orthorhombic CdZn₃Se₃Te [No. 44]; GAM; hole mass (harmonic mean over directions): 0.203 m_e; energy relative to the R3m order: 2.532 meV/atom
orthorhombic Fe₃Tl₂B₂ [No. 65]; PBEsol; energy of formation: 0.20 eV per atom
Cs2SeI6 [Fm-3m]; N12; shear modulus (Hill average): 4.38 GPa; Young's modulus (Hill average): 10.95 GPa; elastic constant C11: 11.66 GPa; elastic constant C12: 5.13 GPa; elastic constant C44: 5.32 GPa
CrFe2Ru [P4mm]; BEEF-vdW (remark: not the ground state); net moment: 1.20 μB per atom
tetragonal Os₈Al [No. 139], at the lattice parameters of Fe₈Al; r2SCAN; density of states within about 0.2 eV of the Fermi level: 0.928 states/eV per atom
Au4AgGa [Cmmm]; MACE-MPA-0 (machine-learned potential); energy of formation: -0.07 eV per atom
monoclinic Sr₂Mg₂ZnCu₃Si₄ [No. 8]; HSE06; density of states within about 0.4 eV of the Fermi level: 0.335 states/eV per atom
rhombohedral Al₇P₂As₃Bi₂ [No. 160], (0001) plane strained biaxially by +1.6%, remaining dimensions unchanged; HSE06; calculated smallest direct gap: 0.348 eV
tetragonal BaSrYVO₆ [No. 82]; LAK (remark: doubtful); mean electron mass: 1.16 electron masses
cubic BaNbO₃ [No. 221], P = 12 GPa; PET-OMat-S (machine-learned potential); longitudinal speed of sound in a polycrystal: 7.090 km/s; transverse speed of sound in a polycrystal: 3.783 km/s; elastic Debye temperature: 529.5 K
tetragonal CS₂ [No. 136], P = 1 GPa; HISS (remark: doubtful); hole mass (harmonic mean over directions): 0.808 m_e
ordered PbSe₀.₅Te₀.₅, atomically thin sheet; GW (G0W0 from r2SCAN); calculated smallest direct gap: 1.847 eV
tetragonal VFeCoGa [No. 129]; PBEsol; net moment: 0.24 μB per atom
tetragonal Ba₃Sc₂Cr₂As₂O₅ [No. 139], (100) biaxial strain, ε = -2%; PBEsol; volume: 16.8 Å³ per atom
monoclinic Ag₂HgSnS₂Se₂ [No. 8]; HSE06; calculated band gap: 0.65 eV
rock-salt ZnS [Fm-3m]; LDA; density of states within about 0.2 eV of the Fermi level: 0.276 states/eV per atom; mean Fermi velocity: 3.606 10⁵ m/s